First-principles data

CrSCl (Pmmn), sheet, 1 layer | LDA+U | maximum spin magnetic moment on a single atom 3.115 μB
(11-20) KCrSeTe surface (R3m, no. 160), t_film = 3.9 Å | DFT-PBEsol | maximum spin magnetic moment on a single atom 2.914 μB
CmCl3 (P63/m, no. 176) | HISS | maximum spin magnetic moment on a single atom 6.797 μB
Nd2CN2O2 (P-3m1) | v2-sregTM | maximum spin magnetic moment on a single atom 2.760 μB
ZnCrPO5 (P-1, no. 2) | DFT (r2SCAN) | maximum spin magnetic moment on a single atom 2.471 μB
scrutinyite-type tin dioxide, Re substituting for Sn, 1/8 substitution | HISS (remark: doubtful: differences from other cells or methods may come from unequal k-meshes, smearings or other settings) | maximum spin magnetic moment on a single atom 1.851 μB
V3CoGaSe8 (R3m, no. 160) | DFT-PBEsol | maximum spin magnetic moment on a single atom 0.609 μB
Li2ReBr6 (P-31m, no. 162) | DFT-PBEsol (remark: not the ground state) | maximum spin magnetic moment on a single atom 2.531 μB
NaMoF6 (Fm-3m), (001) surface, 4.2 Å film | DFT-PBEsol | maximum spin magnetic moment on a single atom 0.566 μB
CaMoSiO5 (C2/c, no. 15) | DFT (r2SCAN) | maximum spin magnetic moment on a single atom 0.994 μB
CaSe2O5 (C2/c), neutral Cu interstitial, 32-atom cell | DFT-PBEsol (remark: doubtful: differences from other cells or methods may come from unequal k-meshes, smearings or other settings) | maximum spin magnetic moment on a single atom 0.177 μB
ZrHg (P4/mmm, no. 123), titanium substituting for zirconium (Ti_Zr), 1/16 substitution | DFT (r2SCAN) | maximum spin magnetic moment on a single atom 1.354 μB
Cr2TeO6, slab cut parallel to the (001) plane, ~9 Å thick | DFT (LDA) | maximum spin magnetic moment on a single atom 2.738 μB
Ra2LaOsO6 (Fm-3m, no. 225) | TM (remark: not the ground state) | maximum spin magnetic moment on a single atom 2.041 μB
RbKSn2Bi2 (P3m1, no. 156), neutral bismuth-site vacancy (V_Bi) (site 1 of 2), periodic cell with 24 atoms | r2SCAN+rVV10 | maximum spin magnetic moment on a single atom 0.141 μB
Ni4SnSiO8 (F-43m, no. 216) | rSCAN | maximum spin magnetic moment on a single atom 1.652 μB